Computed values

* YAlO3 in No. 26, (110) slab, 11.8 Å thick film: HSEsol calculated lowest direct bandgap 5.371 eV
* HfTiZnN in No. 63: DFT-r2SCAN mean atomic volume 13.6 Å3/atom
* RuAgF6 in No. 148, neutral Ru-site vacancy, 32-atom host supercell, chemical potentials taken from the elemental phases: PET-OMat-S+D3(BJ) (machine-learned potential) defect formation enthalpy ΔH_f 8.80 eV
* YLuO3 in No. 8, Lu-site Zr (site 2 of 3), 1 of 6 replaced: DFT-HSE06 calculated largest gap near E_F 4.268 eV, calculated gap between the highest occupied and lowest unoccupied levels 1.218 eV, total spin moment per cell 1 μ_B, largest atomic spin magnetic moment 0.408 μ_B
* Pb3CdTe4 in No. 65, Pb-site Li (site 2 of 2), 1 of 12 replaced: DFT-HSE06 calculated gap between the highest occupied and lowest unoccupied levels 0.000 eV
* ordered Cd0.125Zn0.875O in No. 156, neutral O-site vacancy (site 1 of 8), supercell of 48 atoms: DFT-PBEsol calculated largest gap near E_F 0.284 eV, calculated gap between the highest occupied and lowest unoccupied levels 0.284 eV
* Hf2AsP in P63/mmc, neutral As-on-P antisite, 32-atom cell: DFT-HSE06 density of electronic states g(E) within roughly 0.4 eV on either side of the Fermi level 0.204 states/eV per atom
* TaCoNiAl in F-43m, Zr substituting for Ta, 1 in 8: DFT-PBEsol density of electronic states g(E) within roughly 0.4 eV on either side of the Fermi level 0.840 states/eV per atom, spin polarization around the Fermi energy -4.88 %, total spin moment per cell 1.984 μ_B, largest atomic spin magnetic moment 0.502 μ_B
* Hg2ZnS2Se in No. 8: DFT-HSE06 calculated largest gap near E_F 0.776 eV, calculated gap between the highest occupied and lowest unoccupied levels 0.776 eV
* Sc2BiO2 in No. 139: DFT-r2SCAN mean atomic volume 17.1 Å3/atom
* chalcopyrite ZnSnAs2, Zn-site Ta, 1 of 8 replaced: DFT-HSE06 (remark: doubtful: it includes the strain energy of another functional's geometry) ΔE_sub 2.50 eV
* Sn2PbCdS4 in No. 123: DFT-PBEsol (remark: doubtful: the cell and its end members may not have kept one structure) enthalpy of mixing ΔH_mix from the Pm-3m end members Sn3CdS4 and Pb3CdS4 3.572 meV atom⁻¹
* rocksalt YN, Y-site Pb, 1 of 16 replaced: DFT-HSE06 calculated largest gap near E_F 0.275 eV, calculated gap between the highest occupied and lowest unoccupied levels 0.000 eV; vs measured: undoped YN (Fm-3m): band gap 1.5 eV
* Ba2V3O9 in No. 4: DFT (LDA) largest atomic spin magnetic moment 0.877 μ_B
* LaFe2AlO6 in No. 44, (100) slab, 5.6 Å thick film: HSE03 calculated energy band gap 1.92 eV
* ZnVO3 in Cmcm, (010) surface, 15.2 Å film: HSEsol electron affinity χ 3.92 eV
* Co2Ni, (001) film, about 10 Å thick ({100} on the underlying cubic axes), with Fe for the outermost Co: PBEsol+DMFT max. long-lived d moment (PM state) 2.640 μ_B, maximum instantaneous local moment of a d shell 2.825 μ_B
* CaZnAs in No. 12, (010) slab, 10.5 Å thick film: DFT-r2SCAN surface energy σ 0.70 J/m^2
* RuRhPt2Al4 in P4mm: OFR2 density of electronic states g(E) within roughly 0.2 eV on either side of the Fermi level 0.273 states/eV per atom
* Mg2CdN2 in No. 139: DFT-r2SCAN ΔE_f -0.41 eV atom⁻¹
* Ba8Te4PS15 in No. 8: DFT-HSE06 lattice parameter a 14.49 Å, b lattice parameter 13.38 Å, lattice parameter c 9.566 Å
* YTiGe in No. 139, neutral antisite Ge on the Ti sublattice, 30-atom host supercell, chemical potentials taken from the elemental phases: DFT-r2SCAN defect formation enthalpy ΔH_f 0.57 eV
* In5N4P in No. 160: HSE12 calculated energy band gap 0.00 eV
* ordered Hf0.25Zr0.75P in No. 156: r2SCAN+D3(BJ) density of electronic states g(E) within roughly 0.4 eV on either side of the Fermi level 0.284 states/eV per atom
* Ba2Pt5Cu5 in No. 47, neutral Cu-site vacancy (next to 4 Cu and 4 Pt), 24-atom host supercell, chemical potentials taken from the elemental phases: DFT-r2SCAN defect formation enthalpy ΔH_f 1.47 eV
* TiNbWAl9 in No. 8: HSE03+SOC density of electronic states g(E) within roughly 0.4 eV on either side of the Fermi level 0.161 states/eV per atom
* Ni6InPdSn3Sb in No. 25: DFT-HSE06 ΔE_f -0.24 eV atom⁻¹
* Sr2P in Fd-3m, (001) surface, 12.5 Å film: r2SCAN+D3(BJ) vacuum work function 2.69 eV
* Mg2CdZnTe4 in Amm2, In substituting for Cd, 1 in 4: WC calculated largest gap near E_F 1.023 eV, calculated gap between the highest occupied and lowest unoccupied levels 0.000 eV
* Ga3Al2NP4 in No. 8, P-site C (site 1 of 4), 1 of 12 replaced: DFT-r2SCAN lattice parameter a 12.18 Å, b lattice parameter 3.662 Å, lattice parameter c 9.051 Å, ⟨d⟩ from the doped site to its 4 NNs 1.994 Å, change in average atomic volume -3.511 %
* Ge3Se2Te in No. 11, (010) slab, 4.0 Å thick film: HISS electron affinity χ 3.56 eV
* IrRh2NiAl4 in No. 166: MACE-MPA-0 (machine-learned potential) (remark: without LO-TO splitting) highest Γ-point phonon frequency 327 cm-1